Compound  Space group  Case  Method  Remark  Result
Li2TlP  Fm-3m, No. 225  -  MACE-MPA-0 (machine-learned potential)  -  lowest zone-center optical phonon frequency (negative if imaginary) 85.68 cm^-1
AuNiTe2  R-3m  -  SevenNet-l3i5 (machine-learned potential)  -  formation energy -0.04 eV atom⁻¹
strontium indate  P21, No. 4  -  GGA-PBEsol  without LO-TO splitting  ω_max(Γ) 628 cm^-1
Ce2N2Se  P-3m1  -  DD-RSH-CAM  -  calculated Eg^dir 2.230 eV
Ti4MoAl  P4/mmm, No. 123  -  PET-MAD-S 1.6 (machine-learned potential)  -  mean atomic volume 16.6 Å3/atom
Ti2Mo2C3  C2/m, No. 12  in the Ti2Cr2C3 lattice  MACE-MPA-0 (machine-learned potential)  without LO-TO splitting  ω_max(Γ) 1012 cm^-1
BaAg2HfS4  I222, No. 23  -  r²SCAN  -  formation energy -1.35 eV atom⁻¹
chalcopyrite CuGaSe2  I-42d  +1.6% uniaxial strain along [100]  CHGNet 0.3.0+D3(BJ) (machine-learned potential)  -  total energy per atom referenced to zero strain 0.051 meV per atom; applied uniaxial stress (σ > 0 for tension) 0.222 GPa
Au4SnPbSb4  C2/m  -  optPBE-vdW  -  mean atomic volume 25.9 Å3/atom
CaMgIn4O8  Pm, No. 6  -  GGA-PBEsol  doubtful: two programs disagree under PBEsol  mh* (harmonic average over directions) 2.419 m₀
CaScGa  P63/mmc, No. 194  -  PET-OMat-S (machine-learned potential)  without LO-TO splitting  ω_max(Γ) 252 cm^-1
AgCu2AsTe4  Pmn21, No. 31  -  DFT-LDA  doubtful: it includes the strain energy of another functional's geometry  formation energy 0.04 eV atom⁻¹